DFT results

compound & case & method & remark & transition level above valence band of 4H-SiC (+2/0) [eV] & transition level above valence band of 4H-SiC (0/-1) [eV] \\
\hline
interstitially incorporated C close to where the SiO$_{2}$ film meets the 4H-SiC(11-20) substrate & within the a-SiO$_{2}$ film, 4.7 Å away from interface no. 1, (2 O, 1 Si)-coordinated at net charge +2, (1 O, 2 Si)-coordinated at net charge -2 & HISS & one site in one model; includes a wider rearrangement of the stack; not converged with the cell's size; the same calculation in HSE06 missed its lab check & 1.82 & 2.71 \\